First-principles data

Stillinger-Weber (force field) run on Cd5S2SeTe2 (R3m), biaxial ε∥ = +2%, (0001) plane finished: volume = 30 Å³ per atom
PET-OMAD-S (machine-learned potential) run on Ti6InAlC2 (P4/mmm) finished: volume = 14 Å³ per atom
DFT-PBEsol run on InTaN2O (C2/m), pressurized to 3 GPa finished: volume = 12 Å³ per atom
PET-OMat-S (machine-learned potential) run on In5GaSb6 (Pm) finished: volume = 35 Å³ per atom